Computed values

individual copper atom adsorbed on the (111) surface of rhodium under an equibiaxial compressive strain of 1.5% | transition-state theory on r²SCAN+rVV10 with PBEsol's prefactor (remark: not checked against measurements; the slab's magnetism may be an artefact) | per-path rate constant for hopping in the lowest-barrier direction at 25 °C: 2.2e+10 s⁻¹ | per-path rate constant for hopping in the lowest-barrier direction at 100 °C: 5.4e+10 s⁻¹
wurtzite AlN with Sc on 25% of the cation sites, with the dopants filling adjacent basal planes in turn, stress-free, Al36Sc12N48 cell, lowest unconstrained path found for polarization reversal in 48 formula units | HSE06 on r²SCAN+rVV10 geometries (remark: not checked against measurements) | ΔEsw (switching barrier): 63.7 meV per formula unit
bare C54-TiSi2(001), O atom (bonded to H, and to Ti of the surface) of intact adsorbed OH, coverage 0.64 per nm² | RPBE ΔSCF on r²SCAN+rVV10 geometries (remark: its lab check passed, but had no case like this; the thin slab distorts; the surface is metastable, as it has a lower form) | O 1s binding energy (referenced to the Fermi level, calibrated to one measured line): 530.92 eV
indium zinc oxide (amorphous, 1 In per 2 Zn), O atom (bonded to 3 Zn at 1.89 to 1.91 Å), defect-free, quenched sample 2 | r²SCAN with semicore states (remark: such values missed their lab check; a learned potential made the glass) | nuclear quadrupole coupling constant C_Q of ¹⁷O: 3.91 MHz
Cl-covered Si(110), reaction GeCl2(g) + Cl* → GeCl3* (insertion in a surface bond) at a surface Si atom, 1.25 nm² cell | transition-state theory on rev-vdW-DF2//r²SCAN+rVV10 (remark: not checked against measurements; includes the strain of a crowded layer) | base-10 logarithm of the per-site rate (s⁻¹, per free site) of barrier crossing from the gas at 1 Torr and 400 °C: -10.8 | base-10 logarithm of the per-site rate (s⁻¹, per free site) of barrier crossing from the gas at 1 Torr and 600 °C: -8.0 | base-10 logarithm of the per-site rate (s⁻¹, per free site) of barrier crossing from the gas at 1 Torr and 800 °C: -6.2 | base-10 logarithm of the per-site rate (s⁻¹, per free site) of barrier crossing from the gas at 1 Torr and 1000 °C: -5.0 | log10[k(400 °C)/s⁻¹], starting from the adsorbed state: -2.5 | log10[k(600 °C)/s⁻¹], starting from the adsorbed state: 0.8
diffusion of the Al vacancy along the coincidence interface of NiAl(110) with Ta-terminated WC-type TaN(0001), matched at 13:20 surface cells, rotated by 16.1°, TaN strained by 1.5% and -0.6% | PBEsol (remark: the same calculation in r2SCAN missed its lab check; an idealized interface; may depend on the cell's width) | defect formation energy at the boundary minus that of the same defect in bulk NiAl: -1.27 eV
c-Ge (Fd-3m) containing 1.4×10²¹ Si atoms per cm³ on lattice sites (3.12 at.%), periodic array of neutral dopants, at the undoped r2SCAN lattice | r2SCAN | average linear lattice strain if the cell were allowed to relax: -0.147 % | (Δa/a)/N_dopant: -1.07 Å3
a-InGaZnO (In:Ga:Zn = 1:3:2), Ga atom (bonded to 5 O; 3.39 Å from the defect) (the higher in coupling of 2 such) at interstitial H (charge +1; as a hydroxyl; nearest metals Ga at 2.5 Å, Zn at 2.7 Å, In at 2.8 Å, Ga at 3.4 Å and Ga at 3.4 Å) | r2SCAN (remark: such values missed their lab check; a learned potential made the glass) | ⁷¹Ga quadrupole coupling C_Q (eQV_zz/h): 15.8 MHz | η (EFG): 0.83